DFT results

Crystal; Case; Functional; Remark; Force pulling the departing fragment back (at 14.8 fs) [eV/Å]; Force pulling the departing fragment back (at 29.8 fs) [eV/Å]; Force pulling the departing fragment back (at 47.8 fs) [eV/Å]; Force pulling the departing fragment back (at 68.8 fs) [eV/Å]; Force pulling the departing fragment back (at 88.3 fs) [eV/Å]; Force pulling the departing fragment back (at 116.8 fs) [eV/Å]
a-HfO2 carrying 6.7 OH nm⁻², 0.8 nm⁻² of which were then replaced by Cl; recoil ejection of HfCl from the surface, 14.72 eV recoil of HfCl as a whole along the outward surface normal, 6 Hf-O bonds to the surface, Hf 2.19 Å below the highest atom, 1.19 nm² cell, 0 K, single trajectory, departing fragment = kicked atoms plus any ligands still attached, minus any atoms that broke away; r2SCAN molecular dynamics; "may be off, as the trajectory didn't conserve energy well; a learned potential made the glass"; 5.88; 5.46; 3.64; -0.04; 6.88; 0.30